[MACE-MPA-0 (machine-learned potential)] SnSb2O6 in No. 162 (remark: without LO-TO splitting): highest zone-center phonon frequency = 605 cm-1
[HSEsol] TiZn2Al5 in C2/m, +2% biaxial strain in the (010) plane: volume = 16.1 Å³/atom
[r2SCAN+D3(BJ)] TiNBr in R-3m, +0.75% biaxial strain in the (0001) plane: mean electron effective mass = 1.29 m_e
[LDA] SnReS4 in No. 12: net magnetic moment = 0.09 μB/atom
[PET-OMAD-S (machine-learned potential)] SbGa3P2As2 in No. 160: elastic constant C11 = 79.29 GPa, elastic constant C12 = 61.77 GPa, elastic constant C13 = 28.04 GPa, elastic constant C33 = 107.8 GPa, elastic constant C44 = -147.5 GPa
[PBEsol] AgMn2SbTe4 in No. 121 (remark: not the ground state; without LO-TO splitting): highest zone-center phonon frequency = 193 cm-1
[PBEsol] lutetium scandate (LuScO3) in No. 161: mean electronic relative permittivity = 4.602, long-wavelength refractive index (mean over directions) = 2.145, birefringence (extraordinary less ordinary index) = -0.071
[PBEsol+DMFT] YReNi4 in No. 216: largest lasting moment of a d shell in the paramagnet = 0.170 μB, largest instantaneous moment of a d shell = 1.056 μB, mass enhancement of the quasiparticles = 1.398
[PBEsol+SOC] BaCoO2 in No. 129 (remark: not the ground state): density of states within about 0.2 eV of the Fermi level = 0.801 states/eV per atom, largest spin moment on one atom = 2.394 μB, largest orbital moment on one atom, in size = 0.198 μB
[HSE06] SrMoNO2 in No. 123: computed band gap = 0.00 eV
[PBEsol] Hf3Ga2 in No. 127: density of states within about 0.2 eV of the Fermi level = 1.036 states/eV per atom
[r²SCAN] V2NbGa2 in No. 127, -2.4% uniaxial strain along [110]: lattice constant a = 6.725 Å, lattice constant c = 3.261 Å, density = 7.530 g/cm³, mean distance to the nearest neighbour = 2.487 Å, shortest distance from Nb to its first shell of neighbours = 2.630 Å, longest distance from Nb to its first shell of neighbours = 3.261 Å